interstitial O at the (112)[1-10] symmetric tilt grain boundary in θ-CuAl$_2$, 0.83 nm² per solute atom | RPBE (remark: not checked against measurements; the fracture surfaces are metastable) | ΔW$_{sep}$ per solute atom (Rice-Wang), as-cleaved solute site, negative for embrittlement -0.01 eV
gaseous (allyl)(cyclopentadienyl)palladium (PdCp(allyl)), Pd atom (bonded to 8 C), isolated molecule | PBEsol ΔSCF on r²SCAN+rVV10 geometries (remark: its lab check passed, but lacked some of these elements; its calibration, in a metal, may not carry over; less sure for a transition metal in a compound) | Pd 3d5/2 BE (vs. E$_{vac}$, one-point calibration to experiment) 343.03 eV
4-atom gold cluster on an unsupported MoS$_2$ monolayer with one out of 16 upper-layer S atoms missing, lowest-energy isomer identified, without surface reaction | r²SCAN+rVV10 (remark: this method missed its lab check) | energy per atom relative to the bulk metal 1.11 eV | per-atom atomisation energy of the adsorbed cluster into gas-phase atoms, leaving the clean slab 2.71 eV
rutile TiO$_2$ supercell (8 formula units) with 1 Zr substituting for Ti, (001) film biaxially strained by 0%, space group C2/m, indexed on the ideal rutile cell with a ≤ b | r²SCAN+rVV10 (remark: not checked against measurements) | length of lattice vector a 4.626 Å | b-axis length 4.626 Å | lattice constant c 2.992 Å | volume per f.u. 32.01 Å³ | maximum deviation of the cell angles from 90° 0.7 degrees
adatom of H on free-standing puckered monolayer SnS | hybrid DFT (HSE06) (remark: such values missed their lab check) | transition level ε(+/-) measured from the VBM 1.30 eV | transition level ε(+/-) measured down from the CBM 0.93 eV | (+1/-1) charge transition level relative to the vacuum level -3.91 eV
SiCl4 adsorbed on α-quartz SiO2(10-10) with 7.6 vicinal silanols per nm², 0.76 intact molecules per nm² | r²SCAN+rVV10 | nearest nonbonded approach of adsorbate Cl to surface O 3.27 Å | largest adsorption-induced change in Si-Cl bond length 0.005 Å
self-trapped holes (a peroxide at charge +2) in amorphous In-Zn oxide (In:Zn = 1:5), on atoms within a few Å of an O site at the top of the valence band, originally bonded to Zn at 1.88 Å, Zn at 2.01 Å, Zn at 2.06 Å, Zn at 2.09 Å | DFT (r2SCAN) (remark: a learned potential made the glass; not checked against measurements, and a related check on crystals missed; one site in one model; the holes would rather be in the valence band) | transition level ε(2+/0) measured down from the CBM 0.97 eV | transition level ε(2+/0) measured from the VBM -0.11 eV
clean AlN(10-10) surface, reaction SiH4(g) → SiH3* + H* (dissociative adsorption; SiH3 goes to the Al atom and H to the N atom) at two top atoms that surface each other across a trough (bare Al and bare N), 1.23 nm² slab cell | transition-state theory on HSE06-D3(BJ)//r²SCAN+rVV10 (remark: r2SCAN+rVV10 missed its lab check on barriers) | log10(rate/s⁻¹) per free site from the gas at 1 Torr, 1100 °C 3.8 | log10(rate/s⁻¹) per free site from the gas at 1 Torr, 1350 °C 3.8 | log10(rate/s⁻¹) per free site from the gas at 1 Torr, 1600 °C 3.9 | log10 of the rate constant in s⁻¹ from the adsorbed state at 1100 °C 10.6 | log10 of the rate constant in s⁻¹ from the adsorbed state at 1350 °C 10.9 | log10 of the rate constant in s⁻¹ from the adsorbed state at 1600 °C 11.1